* 1.8 HCl per nm² adsorbed on hydroxylated wurtzite ZnO(0001) with 5.6 bridging OH per nm², 1.08 nm² cell: r2SCAN+rVV10 (remark: a rebuilt layer, which a real surface needn't reach; from a provisional projection; the polar slab has an unscreened field) initial-state average ICOHP of the back bonds to Zn left unbroken, for surface O that gains 1 added H neighbours -1.42 eV, final-state average ICOHP of the unbroken back bonds to Zn of surface O atoms having 1 added H neighbours -1.66 eV